First-principles data

Compound; Symmetry; Case; expt.; Method; Remark; Result
Cd₅PbS₂Se₄; Cm; -; -; DFT (PBEsol); doubtful; hole effective mass (harmonic mean over directions) 0.900 m_0
β-lithium gallium oxide; -; -1.5% [010] uniaxial strain, lateral dimensions fixed; unstrained LiGaO2 (Pna21): band gap 5.2 eV; HSE06@PBE; -; calculated band gap Eg 5.08 eV
inverse Heusler NiFe₂Si; -; at a pressure of 15 GPa; -; PET-OMat-S (machine-learned potential); -; mean atomic volume 10.4 Å^3/atom
elemental iron; I4/mmm; -; Fe (bct, I4/mmm): saturation moment per atom 2.2 μB (40 K, 0.8 nm film on MgO(001), Au capped, polarised neutron reflection); PBE+rVV10L; -; net magnetic moment μ 0.00 Bohr magnetons per atom
Ti₂TaSi₆; C222; lattice parameters set to TaTi₂Al₆ values; -; r2SCAN meta-GGA; -; "average nearest-neighbour interatomic distance 2.707 Å; mean distance between the Si site and its first-shell neighbors 2.929 Å"
CdPbRb₂Cl₆; P4/mmm; -; -; PET-MAD-S 1.6 (machine-learned potential); -; mean atomic volume 32.4 Å^3/atom
filled skutterudite Fe₄LaSb₁₂; -; +2.25% equibiaxial strain in (111), other strain components zero; -; DFT (PBEsol); -; "average nearest-neighbour interatomic distance 2.599 Å; d_min(Fe–first shell) 2.544 Å; d_max from Fe to its first coordination shell 2.561 Å"
TiSiC2; P63mc; -; -; DFT (PBE); -; formation energy -0.12 eV atom⁻¹
In₃Au₂Sb; R3m; +2% equibiaxial strain in (0001), other strain components zero; -; DFT (PBEsol); doubtful; energy relative to the unstrained structure 9.177 meV per atom
ordered GeSe₀.₅Te₀.₅; Cm; under biaxial strain of +2% in the (010) plane; -; r2SCAN meta-GGA; -; "hole effective mass (harmonic mean over directions) 0.248 m_0; energy relative to the unstrained structure 3.790 meV per atom; mean in-plane normal stress in the tension-positive convention 1.244 GPa"
ordered TaW₀.₅Mo₀.₅P₂; Pmm2; uniaxially strained by -0.5% along [100]; -; r2SCAN meta-GGA; -; "density of electronic states g(E) within roughly 0.2 eV on either side of the Fermi level 0.428 states/eV per atom; energy relative to the unstrained structure 0.297 meV per atom; uniaxial stress σ (positive in tension) -1.255 GPa"
ordered Sn₀.₅Ge₀.₂₅Si₀.₂₅O₂; C2/m; -; -; DFT (PBE); -; mean atomic volume 10.7 Å^3/atom